r2SCAN meta-GGA gives monoclinic As2Ca2Pd (#12) a dip position in the reflection spectrum of 430 nm and a reflectivity at the dip of 38 %.
r2SCAN meta-GGA gives monoclinic Pt2SbSnSr (#11) a Pt–Sb nearest-neighbor distance of 2.68 angstrom, a Pt–Sn nearest-neighbor distance of 2.69 angstrom and a Sr–Pt nearest-neighbor distance of 3.14 angstrom.
r2SCAN meta-GGA predicts that trigonal Rh3Y2Zr (#164) has a mean Bader charge on yttrium atoms of 1.61 e, a mean Bader charge on zirconium atoms of 1.59 e and a mean Bader charge on rhodium atoms of -1.61 e.
r2SCAN+rVV10 gives monoclinic Ba2CuSb2 (#12) a calculated electronic band gap of 0.00 eV.
r2SCAN+rVV10 shifted to the HSE06 gap gives orthorhombic Ca3PSb (#63) a calculated E_onset − E_g of 0.31 eV, a direct absorption onset at α = 10 μm⁻¹ of 2.38 eV, an absorption coefficient at 589 nm from direct transitions of 7.5 per μm and a theoretical maximum power conversion efficiency of a 0.5 μm thick solar cell from direct absorption of 24.9 %.
r2SCAN+rVV10 gives monoclinic GeKS3Tl (#12) a 3p-projected electron count per K site in the occupied bands of 6.0, a band center ε_3p − E_VBM of occupied K states of -13.25 eV, a 6s-projected electron count per Tl site in the occupied bands of 1.9, a band center ε_6s − E_VBM of occupied Tl states of -3.87 eV, a 6p-projected electron count per Tl site in the occupied bands of 0.9 and a 4s-projected electron count per Ge site in the occupied bands of 1.2.
r2SCAN+U gives Cs2LiMnO4 (Cmc21) an electron density-of-states effective mass of 12 m_e, an effective density of states for electrons at T = 300 K of 1e+21 per cm³, a separation between the lowest conduction band and the next one of the same spin of 0.03 eV, a hole effective mass of 7.3 m_e, a density of states effective mass of holes of 8.0 m_e and an effective density of states in the valence band at 300 K of 5.7e+20 per cm³.
Measurements on V2O3F (rutile, P42/mnm) find a density of 4.57 g/cm³ (X-ray density, X-ray cell). r2SCAN+U gives V2O3F (C2) a ΔE_hull of 2 meV atom⁻¹ and a crystal density of 4.47 g/cc.
r2SCAN+rVV10 shifted to the HSE06 gap gives Li2HfI6 (R-3) a n_o(589 nm) of 2.35 and a n (E ∥ c, λ = 589 nm) of 2.34.
r2SCAN meta-GGA predicts that MgPd5As (P4/mmm) has a bulk modulus K of 149 GPa.
r2SCAN meta-GGA gives orthorhombic Fe2Ni (#62) a site-projected magnetic moment of Ni of 0.79 Bohr magnetons.
r2SCAN meta-GGA predicts that monoclinic Au6Ba2CuIn (#12) has an unscreened free-carrier plasma energy ħω_p of 3.66 eV, a minimum unscreened plasma energy over polarizations of 2.49 eV, a lowest bulk plasmon energy of 7.83 eV, a plasmonic quality factor −ε_1/ε_2 at 633 nm of 0.47, a solar absorptance of an opaque sample of 40 % and a visible light transmittance of a 10 nm film of 35 %.